Compound & Space group & Case & Theory & Remark & Result \\
\hline
Pt$_{7}$Ni$_{4}$ & P-1 & (100) facet, 9.1-Å-thick slab & DFT-PBEsol & - & average nearest-neighbor distance 2.544 angstrom; extent of the slab's atomic coordinates along the surface normal 8.176 angstrom; minimum atomic pair distance r$_{min}$ 2.484 angstrom \\
TiFe$_{3}$Al$_{2}$ & P4/mmm & (101) facet, 10.9-Å-thick slab & DFT-PBEsol & doubtful & average nearest-neighbor distance 2.412 angstrom; extent of the slab's atomic coordinates along the surface normal 9.870 angstrom; minimum atomic pair distance r$_{min}$ 2.324 angstrom \\
BaCoNiP$_{2}$ & I-4m2 & (100) facet, 3.8-Å-thick slab & DFT (r2SCAN) & - & average nearest-neighbor distance 2.292 angstrom; extent of the slab's atomic coordinates along the surface normal 3.481 angstrom; minimum atomic pair distance r$_{min}$ 2.087 angstrom \\
Mg$_{2}$Co$_{3}$Ga & - & film with its surfaces parallel to the (10-10) planes, film thickness ~8 Å, plane indexed on the ordered lattice, Cu replacing the outermost Co atoms & DFT-PBEsol & - & average nearest-neighbor distance 2.464 angstrom; vertical distance between the top and bottom atoms 7.183 angstrom; distance from a substituted site to the nearest host atom in the film 2.425 angstrom \\
CrIr2Rh & I4/mmm & (100) surface, 7.5 Å film & DFT-PBEsol & - & average nearest-neighbor distance 2.541 angstrom; extent of the slab's atomic coordinates along the surface normal 5.539 angstrom; minimum atomic pair distance r$_{min}$ 2.507 angstrom \\
Fe$_{4}$Ni & R-3m & (10-11) facet, 4.2-Å-thick slab & DFT (r2SCAN) & - & average nearest-neighbor distance 2.416 angstrom; extent of the slab's atomic coordinates along the surface normal 3.716 angstrom; minimum atomic pair distance r$_{min}$ 2.389 angstrom \\
Ag2PdSn & P-6m2 & (11-20) surface, 7.5 Å film & DFT (r2SCAN) & - & average nearest-neighbor distance 2.774 angstrom; extent of the slab's atomic coordinates along the surface normal 7.852 angstrom; minimum atomic pair distance r$_{min}$ 2.609 angstrom \\
TaAlSi & P3$_{2}$12 & (0001) facet, 13.5-Å-thick slab & DFT (r2SCAN) & - & average nearest-neighbor distance 2.618 angstrom; extent of the slab's atomic coordinates along the surface normal 11.20 angstrom; minimum atomic pair distance r$_{min}$ 2.602 angstrom \\
Sr$_{2}$Ni$_{3}$ & P-3m1 & (10-10) facet, 10.5-Å-thick slab & DFT (r2SCAN) & - & average nearest-neighbor distance 2.503 angstrom; extent of the slab's atomic coordinates along the surface normal 9.221 angstrom; minimum atomic pair distance r$_{min}$ 2.333 angstrom \\
SrInP & Pnma & (100) facet, 7.4-Å-thick slab & DFT (r2SCAN) & - & average nearest-neighbor distance 2.633 angstrom; extent of the slab's atomic coordinates along the surface normal 5.781 angstrom; minimum atomic pair distance r$_{min}$ 2.420 angstrom \\
IrPdCuGa & F-43m & (110) facet, 10.6-Å-thick slab & DFT (r2SCAN) & - & average nearest-neighbor distance 2.551 angstrom; extent of the slab's atomic coordinates along the surface normal 8.615 angstrom; minimum atomic pair distance r$_{min}$ 2.503 angstrom \\
GdMn$_{2}$Si$_{2}$ & I4/mmm & (100) facet, 3.9-Å-thick slab & DFT-PBEsol & - & average nearest-neighbor distance 2.450 angstrom; extent of the slab's atomic coordinates along the surface normal 2.314 angstrom; minimum atomic pair distance r$_{min}$ 2.336 angstrom \\
Ti$_{4}$NO & I4$_{1}$md & (110) facet, 12.3-Å-thick slab & DFT (r2SCAN) & - & average nearest-neighbor distance 2.047 angstrom; extent of the slab's atomic coordinates along the surface normal 11.39 angstrom; minimum atomic pair distance r$_{min}$ 1.950 angstrom \\
Y3PtIn3Sn2 & P-62m & (10-10) surface, 13.0 Å film & DFT (r2SCAN) & - & average nearest-neighbor distance 2.898 angstrom; extent of the slab's atomic coordinates along the surface normal 11.32 angstrom; minimum atomic pair distance r$_{min}$ 2.763 angstrom \\
BaAg2HfSe4 & I222 & (001) surface, 8.5 Å film & hybrid DFT (HSE06) & - & average nearest-neighbor distance 2.632 angstrom; extent of the slab's atomic coordinates along the surface normal 7.235 angstrom; minimum atomic pair distance r$_{min}$ 2.506 angstrom \\
Ta$_{5}$W$_{4}$Ru & - & film with its surfaces parallel to the (110) planes, approximately 9 Å thick, with Ni on the outermost Ru sites & DFT-PBEsol & - & average nearest-neighbor distance 2.672 angstrom; vertical distance between the top and bottom atoms 6.741 angstrom; distance from a substituted site to the nearest host atom in the film 2.515 angstrom \\